{"formula": "rhombohedral AgNi2AsO6", "sg": "R3", "case": "neutral As self-interstitial, cell size N_atoms = 40", "xc": "MS1", "net μ_spin per cell [Bohr magnetons]": 13, "largest on-site spin moment [Bohr magnetons]": 1.705}
{"formula": "W4Mo3CrC8", "sg": "Amm2", "case": "neutral Mo vacancy (site 2 of 3), 32-atom cell, from the pure elements", "xc": "GGA-PBEsol", "formation energy [eV]": 6.32}
{"formula": "orthorhombic Au4ZnGe(010)", "sg": "Fddd", "case": "slab thickness = 6.7 Å", "xc": "HSEsol", "remark": "doubtful: it includes the strain energy of another functional's geometry", "surface energy σ [J/m²]": 1.01}
{"formula": "monoclinic InAl2BP4", "sg": "Pm", "xc": "GGA-PBEsol", "calculated widest gap in the density of states around E_F [eV]": 0.501, "calculated HOMO-LUMO gap [eV]": 0.501}
{"formula": "orthorhombic TaNbGa", "sg": "Fmm2", "xc": "GGA-PBEsol", "cell volume per atom [Å³/atom]": 16.7}
{"formula": "K2CaSn2S4", "sg": "C2/m", "case": "(010) surface, 8.1 Å film", "xc": "r2SCAN meta-GGA", "ionisation energy [eV]": 4.60}
{"formula": "rhombohedral Ir4Ni", "sg": "R-3m", "xc": "r²SCAN+rVV10", "average DOS within approximately ±0.4 eV of the Fermi level [states/eV per atom]": 1.063}
{"formula": "monoclinic BiSb3Se6", "sg": "P21/m", "xc": "r2SCAN meta-GGA", "hole effective mass (harmonic mean over directions) [mₑ]": 0.568}